Calculated properties

PET-OMat, on slabs that it relaxed and DFT didn't predicts that LaRh2P2 (P4/nmm) has an average surface energy of the equilibrium crystal shape from slabs relaxed only with a machine-learning potential of 0.93 J m-2, an area fraction of the dominant facet family in the Wulff shape (slabs relaxed by MLIP only) of 25 %, a Wulff shape flatness (slabs relaxed with an MLIP only) of 1, an equilibrium crystal shape (ECS) elongation from MLIP-only slab relaxations of 1.11 and a Wulff shape sphericity from slabs relaxed only with a machine-learned potential of 0.96.